LiRuBi2O6 [P21/c], neutral Bi-on-Li antisite, 40-atom cell, from the pure elements | MACE-MPA-0+D3(BJ) (machine-learned potential) (remark: not the ground state) | formation energy 2.52 eV
Mn2 Si1 W1 [P4/mmm, no. 123], neutral Mn-on-Si antisite defect (MnSi), relative to the pure elements, supercell of 32 atoms | MACE-MPA-0 (machine-learned potential) | formation energy 0.87 eV
Ir1 La2 [P-3m1, no. 164], neutral La self-interstitial (La_{i}), La-rich environment, 27 atoms per supercell | SevenNet-0 (machine-learned potential) | formation energy 0.25 eV
Cr5 Mo4 [I4/mmm, no. 139], neutral Cr vacancy (VCr) (8-fold site), Mo-rich environment, 27 atoms per supercell | PET-MAD-S 1.6 (machine-learned potential) | formation energy 2.99 eV
Zn6S5Se [P31m], neutral Se-on-S antisite (site 1 of 2), 36-atom cell, from the pure elements | GGA-PBEsol | formation energy 0.41 eV
Br6 K4 Mn1 [R-3c, no. 167], neutral Mn vacancy (VMn), relative to the pure elements, supercell of 44 atoms | r²SCAN+rVV10 (remark: doubtful: it includes the strain energy of another functional's geometry) | formation energy 4.28 eV
Pt2 S1 Se7 Ti2 [P3m1, no. 156], neutral S-on-Se antisite defect (SSe) (site 4 of 7), relative to the pure elements, supercell of 36 atoms | mBEEF (remark: doubtful: it includes the strain energy of another functional's geometry) | formation energy -0.07 eV
Ta2Mo2Se5Te3 [P3m1], neutral Se vacancy (site 2 of 5), 36-atom cell, from the pure elements | rVV10 | formation energy 3.07 eV
TiAl [P3m1], neutral Al interstitial, 40-atom cell, Al-rich | PET-MAD-S 1.6 (machine-learned potential) (remark: doubtful: a label or description may not fit the structure that was computed) | formation energy 2.50 eV
6H-perovskite Ba3CaRu2O9, neutral Ca-on-Ba antisite defect (CaBa) (site 1 of 2), relative to the pure elements, supercell of 30 atoms | HSE (remark: not the ground state; doubtful: it includes the strain energy of another functional's geometry) | formation energy 0.69 eV
Cd1 Hg1 Se4 Zn2 [Pm, no. 6], neutral Zn vacancy (VZn) (site 2 of 2), relative to the pure elements, supercell of 32 atoms | rev-vdW-DF2 (remark: doubtful: it includes the strain energy of another functional's geometry) | formation energy 2.63 eV
Co2 Mn3 O8 [C2/m, no. 12], neutral Mn-on-Co antisite defect (MnCo), relative to the pure elements, supercell of 26 atoms | HSE | formation energy -0.83 eV